[PBEsol+D3(BJ)-ATM] VPt (P4/mmm), -2% uniaxial strain along [001]: wavenumber of the lowest-lying optical phonon at the Brillouin zone centre (negative if imaginary) = 193.4 cm^-1
[optB88-vdW] TiSnPtS₆ (No. 156): formation energy per atom = -0.86 eV atom⁻¹